Computed values

tetragonal Lu-V-Ru-Sn compound LuVRu₄Sn₂(211) surface [P4/mmm, tetragonal] was studied in r2SCAN, where its WF equals 3.7 eV.
monoclinic InTaF₈ (indium tantalum fluoride) [C2, monoclinic] was studied in r2SCAN+rVV10, where its magnetization M equals 0.0 Bohr magnetons per atom.
monoclinic NbMoO₂ (niobium molybdenum oxide) [Pm, monoclinic] was studied in r2SCAN, where its ρ equals 7.19 g/cm3 and its E_hull (compound itself excluded from the hull) equals 147 meV/atom.
Within r2SCAN, Co7Ge [Pm-3] is found to have a ρ of 8.93 g/cm3, a crystal binding energy relative to isolated atoms of 4.51 eV/atom and a density of states at the Fermi level of 1.095 per eV per atom.
trigonal Ca₂Mg₇TcC₁₀N₂₀ [P3̄m1, trigonal] was studied in r2SCAN, where its ρ equals 2.71 g/cm3, its E_hull (compound itself excluded from the hull) equals 84 meV/atom, its crystal binding energy relative to isolated atoms equals 5.51 eV/atom and its density of states at the Fermi level equals 0.03 per eV per atom.
AgMg2Ga2NOF12 [Cm] was studied in r2SCAN, where its magnetization M equals 0.0 Bohr magnetons per atom.
Within r2SCAN+rVV10, Sr2As [R-3m] is found to have a volume per atom of 43 Å³/atom.
CuNi2O3 [Ama2] was studied in HSE06, where its volume per atom equals 9 Å³/atom.
BeInAlSiS6 [P31] was studied in a learned potential, on a structure that the potential relaxed and DFT didn't, where its volume after relaxation with a machine-learning interatomic potential instead of DFT equals 20.19 Å³/atom, its formation energy from a machine-learning potential on its own relaxed structure without DFT relaxation equals -0.973 eV/atom and its ΔE_MLIP vs. competing phases (MLIP-relaxed, not DFT-relaxed) equals 47 meV/atom.
Within r2SCAN+rVV10, monoclinic ThCu₅Sb₃ (thorium copper antimonide) [P2₁/m, monoclinic] is found to have a volume per atom of 19 Å³/atom.
monoclinic Cu₄Fe₂O₅ (copper iron oxide) [C2, monoclinic] was studied in r2SCAN+U, where its magnetization M equals 0.0 Bohr magnetons per atom.
rhombohedral Mg₃Y₂As₂N₂ [R3̄m, rhombohedral] was studied in HSE06, where its calculated band-gap energy equals 0.6 eV.
cubic Hf₂Ti₃Fe₈Sb₃ (hafnium titanium iron antimonide) [Pm3̄m, cubic] was studied in r2SCAN, where its formation enthalpy equals -0.1 eV/atom.
orthorhombic Be₂LiBO₄ [Pmn2₁, orthorhombic] was studied in HSE06, where its calculated band-gap energy equals 9.7 eV.
Li7TaMo4Tc3O24 [R3] was studied in r2SCAN+U, where its formation enthalpy equals -2.1 eV/atom.
Within r2SCAN+rVV10, monoclinic MoSi₂O₇ [P2₁, monoclinic] is found to have a calculated smallest direct band-gap energy Eg,dir of 3.04 eV.